Calculated properties

## GaAs [F-43m], Mn on Ga's site at the Ga core of the 90° Shockley partial, Burgers vector 1/6⟨112⟩, line along ⟨110⟩, glide plane (111), core structure: glide set, with the double-period reconstruction, one defect per 16.0 Å of line
DFT-r2SCAN results
remark: not checked against measurements; includes the potential of a charged line, which depends on the cell
charge transition level ε(+1/-1) at the dislocation core, relative to the bulk VBM: 0.49 eV